First-principles data

## Sn2MnF11 [C2]
r2SCAN+U shifted to the HSE06 gap results
direct absorption onset at α = 1 μm⁻¹: 3.07 eV
calculated offset of the absorption onset above the band gap: 0.16 eV
direct absorption onset at α = 10 μm⁻¹: 6.55 eV
linear absorption coefficient (direct transitions, 589 nm): 0.00 per μm
photovoltaic efficiency limit of a 0.5 μm film from direct optical transitions: 3.5 %

## K2UI5 [Pnma]
r2SCAN+U shifted to the HSE06 gap results
direct absorption onset at α = 1 μm⁻¹: 2.93 eV
calculated offset of the absorption onset above the band gap: 0.06 eV
direct absorption onset at α = 10 μm⁻¹: 3.43 eV
linear absorption coefficient (direct transitions, 589 nm): 0.00 per μm
photovoltaic efficiency limit of a 0.5 μm film from direct optical transitions: 4.9 %

## KNiAsO4 [R-3]
r2SCAN+U shifted to the HSE06 gap results
direct absorption onset at α = 1 μm⁻¹: 5.36 eV
calculated offset of the absorption onset above the band gap: 0.55 eV
direct absorption onset at α = 10 μm⁻¹: 5.61 eV
linear absorption coefficient (direct transitions, 589 nm): 0.00 per μm
photovoltaic efficiency limit of a 0.5 μm film from direct optical transitions: 0.0 %

## MnAgKI4 [I-4]
r2SCAN+U+rVV10 shifted to the HSE06 gap results
direct absorption onset at α = 1 μm⁻¹: 3.76 eV
calculated offset of the absorption onset above the band gap: 0.15 eV
direct absorption onset at α = 10 μm⁻¹: 4.22 eV
linear absorption coefficient (direct transitions, 589 nm): 0.00 per μm
photovoltaic efficiency limit of a 0.5 μm film from direct optical transitions: 0.4 %

## Fe2P-type barium iodide
r2SCAN shifted to the HSE06 gap + SOC results
direct absorption onset at α = 1 μm⁻¹: 4.43 eV
calculated offset of the absorption onset above the band gap: 0.90 eV
direct absorption onset at α = 10 μm⁻¹: 4.96 eV
linear absorption coefficient (direct transitions, 589 nm): 0.00 per μm
photovoltaic efficiency limit of a 0.5 μm film from direct optical transitions: 0.2 %

## CuNiO2 [C2/m]
r2SCAN+U shifted to the HSE06 gap results
direct absorption onset at α = 1 μm⁻¹: 3.61 eV
calculated offset of the absorption onset above the band gap: 0.59 eV
direct absorption onset at α = 10 μm⁻¹: 3.66 eV
linear absorption coefficient (direct transitions, 589 nm): 0.00 per μm
photovoltaic efficiency limit of a 0.5 μm film from direct optical transitions: 0.7 %

## Rb2NaCo(CN)6 [P21/c]
r2SCAN shifted to the HSE06 gap results
direct absorption onset at α = 1 μm⁻¹: 6.94 eV
calculated offset of the absorption onset above the band gap: 0.07 eV
direct absorption onset at α = 10 μm⁻¹: 7.72 eV
linear absorption coefficient (direct transitions, 589 nm): 0.00 per μm
photovoltaic efficiency limit of a 0.5 μm film from direct optical transitions: 0.0 %

## C11H12Cl3NO3 [P-1]
r2SCAN+rVV10 shifted to the HSE06 gap results
direct absorption onset at α = 1 μm⁻¹: 4.96 eV
calculated offset of the absorption onset above the band gap: 0.09 eV
direct absorption onset at α = 10 μm⁻¹: 5.84 eV
linear absorption coefficient (direct transitions, 589 nm): 0.00 per μm
photovoltaic efficiency limit of a 0.5 μm film from direct optical transitions: 0.0 %